{"formula": "Rb2CaCu3F12", "sg": "#12", "xc": "r2SCAN", "states at the Fermi level [per eV per atom]": 0.22}
{"formula": "CaY2Pd3Al3", "sg": "#38", "xc": "r2SCAN", "bulk modulus [GPa]": 89}